With DFT (PBEsol), we obtain for ordered AlSb0.5As0.5 in P-4m2 (1/1 SL) an electron effective mass m* of 0.13 m_e.

Calculations on Ga2Al3N5 in R3m with rev-vdW-DF2 yield an electron effective mass m* of 0.25 m_e.

Calculations on Ag3AlGa2O6 in C2/m with vdW-DF2 yield an electron effective mass m* of 0.29 m_e.

With SCAN, we obtain for CsYSe2 in P-3m1 an electron effective mass m* of 0.51 m_e.

With r2SCAN meta-GGA, we obtain for ordered BeZnSe0.5Te1.5 in Cm an electron effective mass m* of 0.22 m_e.

With r2SCAN meta-GGA, we obtain for BaCuAgO2 in C2/c an electron effective mass m* of 1.38 m_e.

Calculations on BaS2O6 in R3 with PBEsol+D3(BJ) (remark: doubtful) yield an electron effective mass m* of 1.19 m_e.

Calculations on LiSrAs in P4/nmm with SOGGA yield an electron effective mass m* of 0.16 m_e.